First-principles data

crystal  system  method  remark  C_Q (e²qQ/h) of ¹⁷O [MHz]  η (EFG)
low-density a-InGaZnO4 model with ρ = 5.53 g·cm⁻³  O atom (bonded to 1 In, 1 Ga and 1 Zn; 3.54 Å from the defect) at interstitial H (charge +1; as a hydroxyl; nearest metals Zn at 2.5 Å, Ga at 2.5 Å, Zn at 2.5 Å, Ga at 2.7 Å and Zn at 3.0 Å)  r2SCAN  such values missed their lab check; a learned potential made the glass  5.48  0.27